DFT results

Formula & Symmetry & System & Theory & Remark & Result \\
\hline
AgAuCl$_{4}$ (silver gold chloride) & #12 & under uniaxial strain of +4.5% in the [001] direction, other dimensions fixed & PET-OMAD-S+D3(BJ) (machine-learned potential) & - & energy relative to the unstrained cell 7.020 meV/atom; uniaxial stress, positive in tension 1.876 GPa \\
ordered SnTaTe$_{0.25}$Se$_{0.75}$ & #107 & -2% (001) biaxial strain & rVV10 & doubtful & energy relative to the unstrained cell 9.446 meV/atom \\
Ba$_{2}$ZrS$_{2}$Te$_{2}$ & #139 & under uniaxial strain of +3% in the [001] direction, other dimensions fixed & DFT-PBEsol & - & energy relative to the unstrained cell 5.933 meV/atom; uniaxial stress, positive in tension 2.007 GPa \\
CoPd5 & P-6m2 & +1.6% biaxial strain in the (0001) plane & EAM (force field) & - & energy relative to the unstrained cell 7.013 meV/atom; mean in-plane stress, positive in tension 4.662 GPa \\
Ba3Sc4O9 & R-3 & -2% biaxial strain in the (0001) plane & DFT (r2SCAN) & doubtful: the cell's symmetry or starting geometry may have kept it from a lower structure & energy relative to the unstrained cell 12.17 meV/atom \\
chalcopyrite CuGaS$_{2}$ & - & +0.75% axial strain in the [100] direction & PET-OMat-S (machine-learned potential) & - & energy relative to the unstrained cell 0.219 meV/atom; uniaxial stress, positive in tension 0.471 GPa \\
ordered Ta$_{3}$W$_{0.5}$Mo$_{0.5}$ & #139 & -0.5% (110) biaxial strain & PET-OMAD-S (machine-learned potential) & - & energy relative to the unstrained cell 0.559 meV/atom; mean in-plane stress, positive in tension -1.041 GPa \\
ordered Hg$_{0.75}$Zn$_{0.25}$S$_{0.5}$Te$_{0.5}$ & #156 & +2.4% equibiaxial strain in (0001), other strain components zero & SevenNet-l3i5+D3(BJ) (machine-learned potential) & - & energy relative to the unstrained cell 9.779 meV/atom; mean in-plane stress, positive in tension 2.155 GPa \\
alpha-TeO$_{2}$ & - & -1% axial strain in the [001] direction & SevenNet-0 (machine-learned potential) & - & energy relative to the unstrained cell 0.254 meV/atom; uniaxial stress, positive in tension -0.527 GPa \\
V$_{3}$Al$_{2}$C$_{2}$N$_{3}$ & #160 & -3% equibiaxial strain in (10$\bar{1}$0), other strain components zero & MACE-MPA-0 (machine-learned potential) & - & energy relative to the unstrained cell 32.00 meV/atom; mean in-plane stress, positive in tension -21.09 GPa \\
D019 Ni$_{3}$Sn & - & +1% axial strain in the [0001] direction & MACE-MPA-0 (machine-learned potential) & - & energy relative to the unstrained cell 0.842 meV/atom; uniaxial stress, positive in tension 2.094 GPa \\
MoIr3 & P63/mmc & +3% uniaxial strain along [1-100], other dimensions held & PET-OMAD-S (machine-learned potential) & - & energy relative to the unstrained cell 22.17 meV/atom; uniaxial stress, positive in tension 15.41 GPa \\